Simulation summary

amorphous oxide with a metal composition of In:Ga:Zn = 2:1:2, O atom (neighbours Zn at 1.95 Å (which has 4 O), Zn at 1.97 Å (5 O), Zn at 1.98 Å (3 O), In at 2.21 Å (4 O); 2.68 Å from the defect) at interstitial H (charge -1; as H on metal; nearest metals Zn at 1.6 Å, In at 2.0 Å, Zn at 2.8 Å, Zn at 3.5 Å and Zn at 3.6 Å)
functional: LAK ΔSCF on r²SCAN geometries
remark: not checked against measurements; a learned potential made the glass; usually not the lowest form at this charge; without the cell's charged background, about 0.2 eV higher per unit of positive charge
core-level O 1s binding-energy shift (relative to its element's mean in the defect-free film): -0.77 eV

CH3 adsorbed on the Pt (111) facet
functional: optB88-vdW//rev-vdW-DF2
remark: the same calculation in rev-vdW-DF2 missed its lab check on binding energies
harmonic free energy of adsorption at 10 Pa (200 °C): -1.05 eV
harmonic free energy of adsorption at 10 Pa (300 °C): -0.83 eV
harmonic free energy of adsorption at 10 Pa (400 °C): -0.60 eV

AlI3 adsorbed on Cu(111)
functional: rev-vdW-DF2
shortest bond from adsorbate Al to surface Cu: 2.49 Å
shortest bond from adsorbate I to surface Cu: 2.76 Å
longest Al-I bond length within the adsorbate: 2.98 Å

amorphous oxide with a metal composition of In:Ga:Zn = 5:1:3, Ga atom (with a share of the trapped electrons; neighbours O at 1.84, 1.91 and 1.92 Å; nearest metal In at 2.84 Å; 1.83 Å from the defect) at an O vacancy (charge 0; the missing O was bonded to 2 In, 1 Ga and 1 Zn; nearest metals Ga at 1.8 Å, In at 2.1 Å, In at 2.1 Å, Zn at 2.5 Å and Ga at 3.5 Å)
functional: LAK ΔSCF on r²SCAN geometries
remark: not checked against measurements; a learned potential made the glass
core-level Ga 2p binding-energy shift (relative to its element's mean in the defect-free film): -0.38 eV

dissociative attachment of a free electron to WCl4(OH) (gas phase, products WCl3(OH)⁻ and Cl)
functional: ωB97M-V//ωB97X-D3(BJ)
remark: not checked against measurements
thermochemical threshold energy at 0 K: 0.97 eV

amorphous In-Ga-Zn oxide (In:Ga:Zn = 1:2:1), In atom (bonded to 6 O at 2.06 to 2.42 Å), defect-free, quenched sample 4
functional: HSE06 on r²SCAN geometries
remark: such values missed their lab check, which had only other elements; a learned potential made the glass
quadrupole coupling C_Q of ¹¹⁵In: 215 MHz

Pt5ZnP (P4/mmm), structure optimized with r2SCAN
functional: r²SCAN + Boltzmann transport with a constant mean free path
remark: not checked against measurements
transverse orbital magnetoresistance Δρ/ρ (averaged over three axes, with field times mean free path at 100 T nm): 1.5 %
transverse orbital magnetoresistance Δρ/ρ (averaged over three axes, with field times mean free path at 1000 T nm): 31 %
longitudinal orbital magnetoresistance Δρ/ρ (averaged over three axes, with field times mean free path at 100 T nm): 0.43 %
longitudinal orbital magnetoresistance Δρ/ρ (averaged over three axes, with field times mean free path at 1000 T nm): 12 %

gas-phase dissociative electron attachment e⁻ + Ru(dmbd) → Ru⁻ + dmbd, dmbd: 2,3-dimethylbutadiene
functional: r²SCAN-D4//ωB97X-D3(BJ)
remark: not checked against measurements; an atom's spin-orbit lowering may be too small
thermochemical threshold energy at 0 K: 1.70 eV

amorphous SiO2 with 4.1 OH per nm², dichlorobis(cyclopentadienyl)hafnium adsorbed on a full inhibitor layer of acetic acid (bound by AcOH + OH* → C2H3O2* + H2O; 3.4 per nm²), less one molecule per cell,, 1.45 nm² cell
functional: transition-state theory on r²SCAN+rVV10
remark: not checked against measurements; one patch of a glass that a learned potential made; the slab has a lower form; with estimated vibrations
Arrhenius activation energy of molecular desorption (250 °C): 0.84 eV
log10 of the prefactor of molecular desorption in s⁻¹ (250 °C): 17.6
log10 of the rate constant of molecular desorption in s⁻¹ (150 °C): 7.6
log10 of the rate constant of molecular desorption in s⁻¹ (250 °C): 9.6
log10 of the rate constant of molecular desorption in s⁻¹ (350 °C): 10.9

interstitial H in amorphous In-Ga-Zn oxide (In:Ga:Zn = 3:1:2), 168-atom sample no. 4
functional: HSE06 + transition-state theory with r²SCAN prefactors
remark: a learned potential made the glass; the activation energy is too high, to judge by measurements
log10 of the defect's diffusivity in cm²/s (charge +1, at 100 °C): -17.3
log10 of the defect's diffusivity in cm²/s (charge +1, at 200 °C): -13.8
log10 of the defect's diffusivity in cm²/s (charge +1, at 300 °C): -11.6
log10 of the defect's diffusivity in cm²/s (charge +1, at 400 °C): -10.1

amorphous In-Zn oxide (In:Zn = 2:1), O atom (bonded to 3 In and 1 Zn; 3.80 Å from the defect) at interstitial H (charge -1; as H on metal; nearest metals In at 1.8 Å, In at 2.1 Å, In at 2.7 Å, Zn at 3.1 Å and Zn at 3.4 Å)
functional: HSE06 on r²SCAN geometries
remark: such values missed their lab check; a learned potential made the glass; usually not the lowest form at this charge
quadrupole coupling C_Q of ¹⁷O: -4.09 MHz

surface reaction Al(C2H5)F* → Al(C2H5)* + F* on the Al-terminated γ-TiAl(110) surface
functional: r²SCAN+rVV10//rev-vdW-DF2
remark: this method puts whole depositions too far uphill; the slab's lower magnetic state isn't used
reaction energy (each species adsorbed separately): 0.37 eV

O-deficient site (V_O) with added F close to the a-HfO2/a-InGaZn4O7 interface, d_int = 0.6 Å (in a-InGaZn4O7, from interface #1)
functional: r²SCAN
remark: one site in one model; a nearby site is lower; a lower state of another sort isn't counted; includes a wider rearrangement of the stack; a lower structure may be missing; not checked against measurements
binding energy (positive if bound) relative to a free F atom (Fermi level at the VBM of amorphous InGaZn4O7): 4.02 eV
binding energy (positive if bound) relative to a free F atom (Fermi level at mid-gap of amorphous InGaZn4O7): 4.69 eV
binding energy (positive if bound) relative to a free F atom (Fermi level at the CBM of amorphous InGaZn4O7): 5.35 eV

thermal ALD of Al3Sc on Al/Sc-terminated Al3Sc(111) from ScBr3, then Al(CH3)3, doses: 10 Pa for 2 s then 100 Pa for 10 s, with 5 s purges
functional: a mean-field microkinetic model on rev-vdW-DF2 (worse than guessing on published processes)
remark: this model missed its lab check; saturation is unsure, as dense layers rebuild the surface; no growth of Al3Sc, with solid C favoured; that may be false, as this functional puts deposition too far uphill; growth may be false, as a reactant would probably just condense
net Al growth per cycle (100 °C): 0.00 atoms/nm²
net Sc growth per cycle (100 °C): 0.00 atoms/nm²

amorphous In-Ga-Zn oxide (In:Ga:Zn = 4:2:3), O atom (bonded to 3 In; to 4 In without the defect; 2.99 Å from the defect) at an O vacancy (charge +2; the missing O was bonded to 2 In, 1 Ga and 1 Zn; nearest metals Ga at 2.1 Å, In at 2.4 Å, In at 2.5 Å, Zn at 2.7 Å and In at 3.0 Å)
functional: r²SCAN
remark: not checked against measurements; a learned potential made the glass; without the cell's charged background, about 0.2 eV higher per unit of positive charge; with the core hole its sign may differ
initial-state O 1s binding-energy shift (relative to its element's mean in the defect-free film): 0.09 eV
initial-state O 1s binding-energy shift (relative to the same atom without the defect): 0.20 eV

Ni2Al3 (P-3m1), oxygen atoms inserted at random interstitial positions, 3.0 for every 100 sites of the host lattice, starting from the site picked by a density functional theory search
functional: r²SCAN on PBEsol geometries
remark: the interstitials may not be on their most stable site; many interstitials left their starting site
rough share of the projected density of states at the Fermi level (on Al): 16 %
rough share of the projected density of states at the Fermi level (on Ni): 83 %
rough share of the projected density of states at the Fermi level (on O): 2 %